a-InGaZnO (In:Ga:Zn = 1:1:4), O atom (bonded to 1 In and 3 Zn; 2.83 Å from the defect) at an O vacancy (charge 0; the missing O was bonded to 1 In and 3 Zn; nearest metals Zn at 1.5 Å, Zn at 1.7 Å, In at 1.9 Å, Zn at 2.5 Å and Zn at 3.6 Å) / DFT-r2SCAN (remark: such values missed their lab check; a learned potential made the glass) / NQCC C_Q for ¹⁷O 0.44 MHz / electric-field-gradient (EFG) asymmetry η 0.74
sinoite (disilicon dinitride oxide), silicon-site copper (Cu_Si), charge -2, spin 1/2, about C1 symmetry, nucleus: N with 2 Si at 1.65 Å and 1 Cu at 1.96 Å, 1.96 Å from the atom with the most spin / PBEsol on HSE06 geometries / isotropic ¹⁴N hfcc 26.0 MHz / dipolar hyperfine coupling T of ¹⁴N (A∥ = A_iso + 2T) 4.77 MHz / ¹⁴N nuclear quadrupole coupling constant -1.71 MHz / Voronoi spin population of the atom 0.097 electrons
reaction Al(CH2CHCH2)(N(CH3)2)* → Al(N(CH3)2)* + CH2CHCH2* on Al/Ir-terminated IrAl(110) / harmonic transition-state theory on optB88-vdW//rev-vdW-DF2 (remark: the same calculation in rev-vdW-DF2 missed its lab check on barriers) / log₁₀ of the forward rate constant kf (s⁻¹) at 200 °C 8.5 / log₁₀ of the forward rate constant kf (s⁻¹) at 300 °C 9.5 / log₁₀ of the forward rate constant kf (s⁻¹) at 400 °C 10.2 / log10 kb (s⁻¹ per site, unit coverages) at 300 °C 5.8
TiN(111), with a full layer of O in the places of the next N, and H on one O in three, C atom (bonded to 3 H and In; one of 3 alike) of intact adsorbed InMe3, coverage 1.08 per nm² / r2SCAN+rVV10 (remark: an idealized termination) / shortest C-H bond distance 1.09 angstrom / length of the longest carbon–hydrogen bond 1.10 angstrom / interatomic distance between bonded C and In atoms 2.19 angstrom / vertical distance above the highest heavy atom of the adsorbate-free surface 2.8 angstrom
gaseous HfI2, name: hafnium diiodide / CCSD(T)//ωB97X-D3(BJ) (remark: not checked against measurements; probably a little low, as the bonds to iodine come out too short) / VEA 1.37 eV / vertical photodetachment energy of the anion 1.53 eV
gaseous WOBr3, name: tribromooxotungsten / ωB97M-V//ωB97X-D3(BJ) / positive-ion energy change on relaxing from the neutral's geometry -0.38 eV / energy of the optimised anion relative to the vertically formed anion -0.37 eV
Hf0.5Zr0.5O2 with the monoclinic P21/c structure, Lu acceptors on 6.25% of the cation sublattice, O-site vacancies (1.56%) providing charge compensation, stress-free, one quasi-random Hf15Zr15Lu2O63 cell / HSE06 on r2SCAN+rVV10 geometries (remark: not checked against measurements) / total energy difference with respect to the polar Pca2_1 polymorph -58.9 meV per formula unit
I substituting for one Al atom at a depth of 5.8 Å in Al-terminated RuAl(100) / r2SCAN+rVV10 on rescaled rev-vdW-DF2 geometries (remark: the same calculation in rev-vdW-DF2 missed its lab check on pure metals) / formation energy of substitutional I on the Al site relative to HI(g) − 1/2 H2(g) and Al(s) 3.24 eV